InZr3N2 (No. 194)
functional: r2SCAN
bulk modulus B: 169 GPa

GaAs/Al0.9375Ga0.0625As0.625Sb0.375 heterojunction on a (001) GaAs substrate
functional: HSE06 with spin–orbit coupling
CBO (second layer relative to the first layer): 0.0763 eV
computed Eg(first layer): 1.30 eV

V2AlC (10-10) [P63/mmc]/CaTe (100) [Fm-3m]
functional: r2SCAN+rVV10
remark: this method failed a lab check: work of separation
work of separation W_sep: 0.773 J/m^2

ScNi2 (100) [Fd-3m]/GeO2 (10-11) [P3121]
functional: r2SCAN+rVV10
minimum distance across the interface d_min: 1.92 Å

Ba4As2O (001) [I4/mmm] deposited on InSbS3 (001) [Pnma]
functional: r2SCAN+rVV10 with HSE06 band edges
VBO (film relative to the substrate): 1.82 eV
CBO (film relative to the substrate): 0.797 eV

Bi2Te2S/MoTeS bilayer
functional: r2SCAN+rVV10 with HSE06 band edges
CBO (top layer relative to the bottom layer): -0.208 eV

F-43m AlAs(100) on P4/nmm LaOCl(001)
functional: r2SCAN+rVV10
work of separation W_sep: 0.685 J/m^2
minimum distance across the interface d_min: 2.53 Å
dipole potential step across the interface: 1.12 eV

Ba2PdF6 (100) [Cmce] deposited on Cu2CdGeTe4 (001) [I-42m]
functional: r2SCAN+rVV10 with HSE06 band edges
VBO (film relative to the substrate): -2.86 eV
CBO (film relative to the substrate): 0.637 eV

ordered In0.25Al0.75P (No. 215)
functional: HSE06
computed E_gap: 2.40 eV

Nb5Si3 (110) [I4/mcm]/ZrTe3 (001) [P21/m]
functional: r2SCAN+rVV10
work of separation W_sep: 2.03 J/m^2
minimum distance across the interface d_min: 2.78 Å
Φ(film) − Φ(substrate): -0.984 eV

InGaN2 (100) [Pmc21] [wurtzite (11-20)]/LaSF (101) [P4/nmm], lattice match 2
functional: r2SCAN+rVV10
work of separation W_sep: 1.57 J/m^2
minimum distance across the interface d_min: 2.06 Å
dipole potential step across the interface: 0.352 eV

ZrCuGe2 (No. 129), (101)-oriented surface
functional: r2SCAN
E_surf: 1.66 J/m^2

Ta3B2 (100) [P4/mbm]/Cu2SnTe3 (010) [Imm2]
functional: r2SCAN+rVV10
work of separation W_sep: 3.05 J/m^2
minimum distance across the interface d_min: 2.00 Å
Φ(film) − Φ(substrate): -0.974 eV

AlF3 (11−20) covered by Au (111)
functional: r2SCAN+rVV10
remark: this method failed a lab check: a work of adhesion's change between two substrates
work of separation W_sep: 0.250 J/m^2
adhesion energy Wad (capped at twice the metal's surface energy): 0.255 J/m^2
Young–Dupré contact angle: 142 degrees

SrP (10-10) [P-62m]/CuInS2 (101) [I-42d]
functional: r2SCAN+rVV10
work of separation W_sep: 1.32 J/m^2
minimum distance across the interface d_min: 2.63 Å
dipole potential step across the interface: -2.32 eV

LaP (100) [Fm-3m] deposited on NaTlO2 (10-14) [R-3m]
functional: r2SCAN+rVV10 with HSE06 band edges
VBO (film relative to the substrate): 2.54 eV
CBO (film relative to the substrate): 0.792 eV

Si/Ge1−xSnx (x = 0.0625) heterojunction on a (001) Si0.6875Ge0.3125 substrate
functional: HSE06 with spin–orbit coupling
CBO (second layer relative to the first layer): 0.541 eV
VBO (first layer relative to the second layer): -1.04 eV
computed Eg(first layer): 0.918 eV
computed Eg(second layer): 0.423 eV

NaCl (100) [Fm-3m] deposited on Ba3P2O8 (0001) [R-3m]
functional: r2SCAN+rVV10 with HSE06 band edges
VBO (film relative to the substrate): -1.07 eV
CBO (film relative to the substrate): -1.45 eV

HfSiS (001) [P4/nmm]/Si (100) [Fd-3m]
functional: r2SCAN+rVV10
minimum distance across the interface d_min: 2.30 Å
dipole potential step across the interface: -0.138 eV

SrZrxSn1−xO3 (x = 0.75)/BaxSr1−xHfO3 (x = 0.5) heterojunction on a (001) LaInO3 substrate
functional: a dielectric-dependent hybrid with spin–orbit coupling
VBO (first layer relative to the second layer): -0.0895 eV
computed Eg(first layer): 6.15 eV
computed Eg(second layer): 6.00 eV

TaNi3 (010) [Pmmn]/KGa3 (112) [I-4m2]
functional: r2SCAN+rVV10
remark: this method failed a lab check: work of separation
work of separation W_sep: 3.02 J/m^2

InxGa1−xSb (x = 0.1875)/In0.5Al0.0625Ga0.4375As0.375Sb0.625 heterojunction on a (001) InAs substrate
functional: HSE06 with spin–orbit coupling
CBO (second layer relative to the first layer): -0.290 eV
VBO (first layer relative to the second layer): 0.225 eV
computed Eg(first layer): 0.439 eV
computed Eg(second layer): 0.373 eV

ZrS2 (0001) [P-3m1]/Cu2CdGeTe4 (001) [I-42m]
functional: r2SCAN+rVV10
work of separation W_sep: 0.365 J/m^2
minimum distance across the interface d_min: 2.28 Å
dipole potential step across the interface: 0.818 eV

CuAlS2 (103) [I-42d] deposited on CaO (100) [Fm-3m]
functional: r2SCAN+rVV10 with HSE06 band edges
VBO (film relative to the substrate): 0.0968 eV
CBO (film relative to the substrate): -2.08 eV